Calculated properties

formula, space group, method, remark, adsorption energy of H less that of N by r2SCAN [eV]
Zr₃GaC, Cmcm, r2SCAN meta-GGA, +2.09 eV and +1.73 eV on other faces, 2.40
YHf₃N₄, P6₃/mmc, r2SCAN meta-GGA, +1.48 eV and −0.83 eV on other faces, -0.021